First-principles data

| formula | case | method | remark | net atoms-in-molecules (AIM) charge of the adsorbate [e] | change in surface work function after adsorption [eV] | highest harmonic wavenumber of the adsorbate [cm-1] |
|---|---|---|---|---|---|---|
| SiH3SiH2 adsorbed on Mo(321) precovered with 6.3 I per nm² | 1.11 nm² cell | rev-vdW-DF2 | the layer rearranges into a higher form than its reference, and a lower one may exist; an adsorbate has partly split | -0.60 | -0.04 | 2103 |
| H2O2 adsorbed on Ir(111) with a precoverage of 2.9 PF3 nm⁻² | 1.03 nm² cell | rev-vdW-DF2 | - | 0.03 | -0.02 | 3465 |
| adsorbed RuCl4 on Al-terminated RuAl(100) carrying 5.6 pre-adsorbed Cl per nm² | 1.07 nm² cell | rev-vdW-DF2 | the search may have missed a lower arrangement of the layer | -2.48 | -0.13 | 324 |